Within RPBE, a single Cu adatom on Ta(110) with Pb in a quarter of its top layer (remark: the same calculation in r2SCAN+rVV10 missed its lab check on metal adatoms; the added element's arrangement is assumed) is found to have an adatom adsorption energy E_ads (gas-phase atom as zero, negative if bound) of -2.858 eV. Within RPBE, a single ruthenium adatom on Cu(100) whose surface layer is a quarter Zn (remark: the same calculation in r2SCAN+rVV10 missed its lab check on metal adatoms; the added element's arrangement is assumed) is found to have an adatom adsorption energy E_ads (gas-phase atom as zero, negative if bound) of -3.257 eV. Within GGA-PBEsol, a single Ir adatom on Ir(111) at an Cl coverage of 0.25 ML (remark: the same calculation in r2SCAN+rVV10 missed its lab check on metal adatoms; a lower site may have been missed; the adatom is metastable, as it's lower once it enters or rearranges the surface; the added element's arrangement is assumed) is found to have an adatom adsorption energy E_ads (gas-phase atom as zero, negative if bound) of -6.946 eV. Within RPBE, a single Ag adatom on TiN(111), with a full layer of O in the places of the next N (remark: the same calculation in r2SCAN+rVV10 missed its lab check on metal adatoms; an idealized termination) is found to have an adatom adsorption energy E_ads (gas-phase atom as zero, negative if bound) of -0.531 eV.